Calculated properties

According to DD-r²SCANH, silver cadmium gallium telluride (AgCd2GaTe4) (space group I-42m, no. 121) (+1% biaxial strain parallel to (001)) has a calculated energy gap of 1.49 eV.
At the DD-r²SCANH level, lutetium niobium oxide (LuNbO4) (space group P2/c, no. 13) shows a calculated energy gap of 5.73 eV.
According to DFT-LDA, HfRu2Ge (space group P4/mmm) has a calculated energy gap of 0.00 eV.
According to DFT (r2SCAN), cadmium tin oxide (CdSnO2) (space group I-42d, no. 122) (using the CdZnO2 cell parameters) has a calculated energy gap of 0.00 eV.